First-principles data

harmonic transition-state theory on RPBE//rev-vdW-DF2 run on the reaction NH3* + Cl* → NH2* + HCl* on Mo(321) (remark: the barrier may be too low, as DFT didn't follow the whole path) finished: log10 of the forward rate constant in s⁻¹ (200 °C, per site at unit coverages) = -11.1, log10 of the forward rate constant in s⁻¹ (300 °C, per site at unit coverages) = -7.0, log10 of the forward rate constant in s⁻¹ (400 °C, per site at unit coverages) = -4.0, log10 of the backward rate constant in s⁻¹ (300 °C, per site at unit coverages) = 5.7
harmonic transition-state theory on rev-vdW-DF2 run on formation of Al(N(CH3)2)* and Cl* from Al(N(CH3)2)Cl* on the Al3Sc(111) surface terminated by aluminum and scandium (remark: this method missed its lab check on barriers) finished: log10 of the forward rate constant in s⁻¹ (200 °C) = 8.9, log10 of the forward rate constant in s⁻¹ (300 °C) = 9.7, log10 of the forward rate constant in s⁻¹ (400 °C) = 10.3, log10 of the backward rate constant in s⁻¹ (300 °C, per site at unit coverages) = 11.0
harmonic transition-state theory on rev-vdW-DF2 run on *CH3NCCH + *O → *CH2NCCH + *OH on Ru(10-11) (remark: this method missed its lab check on barriers) finished: log10 of the forward rate constant in s⁻¹ (200 °C, per site at unit coverages) = -3.4, log10 of the forward rate constant in s⁻¹ (300 °C, per site at unit coverages) = -0.7, log10 of the forward rate constant in s⁻¹ (400 °C, per site at unit coverages) = 1.3, log10 of the backward rate constant in s⁻¹ (300 °C, per site at unit coverages) = 4.7
harmonic transition-state theory on rev-vdW-DF2 run on surface reaction Si2H6(ad) → 2 SiH3(ad) on the Si-terminated (011) face of PtSi (lattice constants b < a < c) (remark: this method missed its lab check on barriers) finished: log10 of the forward rate constant in s⁻¹ (200 °C) = 6.4, log10 of the forward rate constant in s⁻¹ (300 °C) = 7.4, log10 of the forward rate constant in s⁻¹ (400 °C) = 8.1, log10 of the backward rate constant in s⁻¹ (300 °C, per site at unit coverages) = -5.5, log10 of the reaction probability per collision from the gas (300 °C) = -4.7